First-principles data

| formula | space group | system | theory | remark | result |
|---|---|---|---|---|---|
| Bi2GaSbTe6 | P1 | - | HSE06 | doubtful | hole effective mass (harmonic mean over directions) 0.233 m0 |
| orthorhombic PVO4 | Cmcm | 90-degree spiral spin configuration | PBEsol | - | magnetic moment per atom 0.0 μB/atom |
| PtLa4Se3 | Cmmm | uniaxial strain ∥ [010]: -1% | vdW-DF | - | calculated energy band gap 0.0 eV |
| Al4Se3S2 | C2/m | - | r2SCAN | - | D(E) averaged from about 0.2 eV below to about 0.2 eV above E_F 0.209 states/eV per atom |
| Os2PO5 | I41/amd | uniaxial strain ∥ [001]: -1% | r2SCAN | - | volume 12 Å³ per atom |
| AlFeCo7Ta3 | P3m1 | - | PBEsol | - | magnetic moment per atom 0.2 μB/atom |
| GaV2Si | P63/mmc | - | HSE06 | - | elastic stiffness coefficient c33 223.3 GPa; elastic stiffness coefficient c44 121.5 GPa; ν (Hill average) 0.306 |
| NiVLa2O6 | R-3 | -1% equibiaxial strain in (0001) | r2SCAN | not the ground state | volume 12 Å³ per atom |
| HfS | P63/mmc | - | LDA | - | elastic stiffness coefficient c13 120.7 GPa; elastic stiffness coefficient c33 344.6 GPa; elastic stiffness coefficient c44 192.2 GPa; ν (Hill average) 0.251; longitudinal sound velocity v_l (polycrystalline) 5.473 km/s; transverse acoustic velocity v_T in polycrystalline form 3.156 km/s |
| YCr2Si2 | I4/mmm | - | r2SCAN | - | D(E) averaged from about 0.2 eV below to about 0.2 eV above E_F 0.401 states/eV per atom; maximum site-projected spin moment 2.563 μ_B |
| ordered Mg0.25Zn0.75Se | P-43m | - | WC | - | volume 23 Å³ per atom |
| RhKSe2 | R-3m | uniaxial strain ∥ [0001]: -2% | MVS | - | electron band mass 0.38 m0 |
| ordered Sn0.2Si0.8C | P3m1 | - | HLE17 | - | electron band mass 0.40 m0 |
| RhZn2Ga | P21/m | - | PBEsol | - | volume 14 Å³ per atom |
| TaLaSrBaO6 | Cm | uniaxial strain ∥ [001]: +3% | r2SCAN | - | volume 16 Å³ per atom |
| Nb2TiN3 | Immm | -3% biaxial strain in the (100) plane | r2SCAN+D3(BJ) | - | volume 10 Å³ per atom |